Computed values

## monoclinic dibarium titanate, La at the Ba position (La$_\text{Ba}$), Wyckoff position 4e at (0.03, -0.0, 0.3)
r²SCAN with HSE06 band edges results
ZPL for capture of a valence-band hole (initial charge state 0): 4.57 eV
relaxation energy for hole capture in charge state 0: 1.34 eV
average phonon energy ⟨ħω⟩ for hole trapping at a defect of charge 0: 62 meV
lower-bound Huang-Rhys factor for capture of a hole by the defect with charge 0: 21.7
classical energy barrier for hole capture by multiphonon emission at charge 0: 1.95 eV
emission peak energy for radiative hole capture in charge state 0: 3.23 eV

## SrBi2O4 [C2/m], Sn on Bi's site, site 4i at 0.42 0 0.73
r²SCAN+rVV10 with HSE06 band edges results
ZPL of the conduction-band-to-defect transition (initial charge state 0): 1.87 eV
reorganization energy for electron capture by the q = 0 defect: 0.86 eV
mean phonon energy ħω for electron capture at q = 0: 44 meV
Huang–Rhys factor S (lower bound, electron capture, q = 0): 19.6
classical ΔE$_b$ for nonradiative electron capture at charge 0: 0.29 eV
peak emission energy E$_{em}$ for electron capture at charge 0 (if radiative): 1.00 eV

## Sc$_2$(SeO$_3$)$_3$ (scandium(III) selenite) [P6$_3$/m], Zr at the Sc position (Zr$_\text{Sc}$)
r²SCAN with HSE06 band edges results
ZPL for capture of a valence-band hole (initial charge state -1): 3.82 eV
relaxation energy for hole capture in charge state -1: 0.87 eV
average phonon energy ⟨ħω⟩ for hole trapping at a defect of charge -1: 81 meV
classical energy barrier for hole capture by multiphonon emission at charge -1: 2.50 eV
emission peak energy for radiative hole capture in charge state -1: 2.95 eV
free-to-bound emission linewidth at room temperature (hole capture in charge state -1): 0.65 eV

## B-ditantalum pentoxide [C2/c], O vacancy (V$_\text{O}$), at (0.11, 0.45, 0.97), Wyckoff 8f
r²SCAN with HSE06 band edges results
remark: further charges may be stable
ZPL for capture of a valence-band hole (initial charge state +1): 3.84 eV
relaxation energy for hole capture in charge state +1: 0.99 eV
average phonon energy ⟨ħω⟩ for hole trapping at a defect of charge +1: 74 meV
lower-bound Huang-Rhys factor for capture of a hole by the defect with charge +1: 13.5
classical energy barrier for hole capture by multiphonon emission at charge +1: 2.05 eV
emission peak energy for radiative hole capture in charge state +1: 2.85 eV